Simulation summary

r2SCAN meta-GGA gives TaNb2Au (No. 99) an absolute value of the nuclear quadrupole coupling constant of gold of 250 MHz and a position of the highest-frequency peak in the gold NQR spectrum of 125 MHz.
r2SCAN meta-GGA gives MgAu6Zn12 (R-3) an absolute value of the nuclear quadrupole coupling constant of gold of 160 MHz and a position of the highest-frequency peak in the gold NQR spectrum of 84.8 MHz.
r2SCAN meta-GGA gives InIrSe3 (C2/m) an absolute value of the nuclear quadrupole coupling constant of iridium of 109 MHz and a position of the highest-frequency peak in the iridium NQR spectrum of 57.8 MHz.
r2SCAN+rVV10 gives K2Au2PaTe4 (C2/m) an absolute value of the nuclear quadrupole coupling constant of gold of 554 MHz and a position of the highest-frequency peak in the gold NQR spectrum of 281 MHz.
r2SCAN+rVV10 gives Rb2IrBr2Cl4 (No. 139) an absolute value of the nuclear quadrupole coupling constant of iridium of 337 MHz and a position of the highest-frequency peak in the iridium NQR spectrum of 168 MHz.
r2SCAN meta-GGA predicts that CsHgF6 (C2/m) has an absolute value of the nuclear quadrupole coupling constant of mercury of 253 MHz and a position of the highest-frequency peak in the mercury NQR spectrum of 126 MHz.
r2SCAN meta-GGA gives Sc2IrCu (No. 123) an absolute value of the nuclear quadrupole coupling constant of iridium of 123 MHz and a position of the highest-frequency peak in the iridium NQR spectrum of 61.3 MHz.
r2SCAN meta-GGA gives Na6OsO6 (No. 148) an absolute value of the nuclear quadrupole coupling constant of osmium of 439 MHz and a position of the highest-frequency peak in the osmium NQR spectrum of 220 MHz.